Simulation summary

crystal, system, method, remark, "Cu 2p3/2 BE (vs. EF, one-point calibration to experiment) [eV]", XPS chemical shift of Cu 2p3/2 from the substrate component [eV]
clean Cu(111) surface, "surface Cu atom (bonded to 8 Cu, and to Al of the adsorbate; level with the adsorbate-free surface's top heavy atom; one of 3 alike) beside the adsorbed product of the step AlMe* → Al* + Me* (earlier: AlMe3 monomer dissociates at its bond to Me, then the fragment gives Me to the face), adsorbate coverage of 1.14 per nm²", PBEsol ΔSCF on r2SCAN+rVV10 geometries, "its lab check passed, but had no case like this; the product may have lower forms", 932.71, -0.10